[HSE06 on r2SCAN geometries] Ga₂O₃ with an amorphous structure, Ga atom (bonded to 4 O; 3.72 Å from the defect) at interstitial H (charge -1; as a hydroxyl; nearest metals Ga at 2.4 Å, Ga at 2.4 Å, Ga at 2.9 Å, Ga at 3.3 Å and Ga at 3.4 Å) (remark: such values missed their lab check; a learned potential made the glass; metals trap two of the electrons; includes a lasting rearrangement of the glass): nuclear quadrupole coupling constant C_Q of ⁷¹Ga = 26.5 MHz
[r²SCAN] a-InGaZnO (In:Ga:Zn = 3:2:1), Ga atom (bonded to 4 O at 1.83 to 1.89 Å) (the higher in coupling of 2 such), defect-free, quenched sample 7 (remark: such values missed their lab check; a learned potential made the glass): nuclear quadrupole coupling constant C_Q of ⁷¹Ga = 16.1 MHz, η_Q = 0.81
[HSE06 on r2SCAN geometries] amorphous In-Ga oxide (In:Ga = 1:5), Ga atom (bonded to 4 O at 1.86 to 1.92 Å), defect-free, quenched sample 7 (remark: such values missed their lab check; a learned potential made the glass): nuclear quadrupole coupling constant C_Q of ⁷¹Ga = -24.1 MHz
[HSE06 on r2SCAN geometries] a-InGaO (In:Ga = 1:1), Ga atom (bonded to 4 O; 3.91 Å from the defect) at an O vacancy holding one H (charge -1; as H on metal; the missing O was bonded to 1 In and 2 Ga; nearest metals Ga at 1.6 Å, Ga at 1.6 Å, In at 2.3 Å, In at 3.4 Å and Ga at 3.6 Å) (remark: such values missed their lab check; a learned potential made the glass; metals trap two of the electrons, and in HSE06 such forms are almost never as stable as charge +1): nuclear quadrupole coupling constant C_Q of ⁷¹Ga = 9.7 MHz
[LAK on r2SCAN geometries] a-InGaZnO (In:Ga:Zn = 1:4:1), Ga atom (bonded to 4 O; to 5 O without the defect; 2.05 Å from the defect) at an O vacancy (charge +2; the missing O was bonded to 2 Ga and 1 Zn; nearest metals Ga at 2.0 Å, Ga at 2.3 Å, Ga at 2.6 Å, Zn at 2.7 Å and In at 3.4 Å) (remark: such values missed their lab check; a learned potential made the glass; includes a lasting rearrangement of the glass): nuclear quadrupole coupling constant C_Q of ⁷¹Ga = 25.0 MHz
[HSE06 on r2SCAN geometries] amorphous In-Ga oxide (In:Ga = 1:2), Ga atom (bonded to 5 O at 1.88 to 2.16 Å), defect-free, quenched sample 5 (remark: such values missed their lab check; a learned potential made the glass): nuclear quadrupole coupling constant C_Q of ⁷¹Ga = 22.8 MHz
[r²SCAN] amorphous Ga-Zn oxide (Ga:Zn = 2:1), Ga atom (bonded to 5 O at 1.84 to 2.30 Å), defect-free, quenched sample 8 (remark: such values missed their lab check; a learned potential made the glass): nuclear quadrupole coupling constant C_Q of ⁷¹Ga = -14.6 MHz, η_Q = 0.69
[LAK on r2SCAN geometries] a-GaZnO (Ga:Zn = 5:1), Ga atom (bonded to 4 O; 2.62 Å from the defect) at interstitial H (charge -1; as H on metal; nearest metals Ga at 1.5 Å, Ga at 2.4 Å, Ga at 2.6 Å, Ga at 3.0 Å and Ga at 3.1 Å) (remark: such values missed their lab check; a learned potential made the glass; usually not the lowest form at this charge): nuclear quadrupole coupling constant C_Q of ⁷¹Ga = 10.9 MHz
[LAK on r2SCAN geometries] amorphous In-Ga-Zn oxide (In:Ga:Zn = 1:2:1), Ga atom (bonded to 4 O; 3.69 Å from the defect) at an O vacancy (charge 0; the missing O was bonded to 1 In, 1 Ga and 1 Zn; nearest metals Ga at 1.7 Å, In at 1.8 Å, Zn at 1.9 Å, Ga at 3.7 Å and In at 4.0 Å) (remark: such values missed their lab check; a learned potential made the glass): nuclear quadrupole coupling constant C_Q of ⁷¹Ga = 15.3 MHz
[LAK on r2SCAN geometries] a-GaZnO (Ga:Zn = 1:1), Ga atom (bonded to 5 O; 3.33 Å from the defect) at an O vacancy (charge 0; the missing O was bonded to 2 Ga and 1 Zn; nearest metals Ga at 1.4 Å, Zn at 1.8 Å, Ga at 2.0 Å, Zn at 3.1 Å and Zn at 3.2 Å) (remark: such values missed their lab check; a learned potential made the glass): nuclear quadrupole coupling constant C_Q of ⁷¹Ga = -21.9 MHz